compound, system, method, remark, "Zn 1s binding energy shift in the initial-state approximation, relative to the Zn mean in the pristine film [eV]", "Zn 1s binding energy shift without final-state effects, relative to the same atom in the absence of the defect [eV]"
Ga-Zn-O in the amorphous phase (Ga:Zn at. ratio 1:5), "Zn atom (with a share of the trapped electrons; neighbours O at 1.99, 2.15 and 2.15 Å; nearest metal Zn at 2.42 Å; 1.63 Å from the defect) at an O vacancy (charge 0; the missing O was bonded to 1 Ga and 2 Zn; nearest metals Zn at 1.6 Å, Zn at 1.6 Å, Ga at 2.4 Å, Zn at 2.7 Å and Zn at 2.8 Å)", r2SCAN, not checked against measurements; a learned potential made the glass; with the core hole its sign may differ, 0.57, 0.44